Simulation summary

crystal & space group & method & density [g/cm^3] & signed distance to the hull of all other phases (positive above) [meV/atom] & cohesive energy per atom [eV per atom] & electronic DOS g(E$_{F}$) [per eV per atom] \\
\hline
BaPtAl & P2$_{1}$3 & r2SCAN meta-GGA & 7.29 & -26 & 4.69 & 0.61 \\